Computed values

Task: estimate the r2SCAN ΔSCF on r2SCAN+rVV10 geometries result for a surface Co atom (bonded to 9 Co, and to C and Pt of the adsorbate; 0.2 Å above the adsorbate-free surface's top heavy atom; one of 2 alike) beside reacted Pt(MeCp)Me3 (split into C7H10Pt (on Co) and 2 × CH3 (on Co)) on bare Co(0001) (coverage 1.19 per nm²) (remark: its lab check passed, but had no case like this; its calibration, in a metal, may not carry over; other products may be lower; about the mean of a spin-split line).
Answer: EB(Co 2p3/2) (EF = 0, calibrated to one experimental line) 778.28 eV

Task: estimate the RPBE ΔSCF on r2SCAN+rVV10 geometries result for a surface Co atom (bonded to 7 Si, and to C of the adsorbate; 0.5 Å below the adsorbate-free surface's top heavy atom) beside reacted HCOOH (split into OH (on Si) and CHO (on Co and Si)) on bare CoSi2(111), ending in a Si-Co-Si trilayer (coverage 0.91 per nm²) (remark: its lab check passed, but had no case like this; its calibration, in a metal, may not carry over; other products may be lower).
Answer: EB(Co 2p3/2) (EF = 0, calibrated to one experimental line) 779.00 eV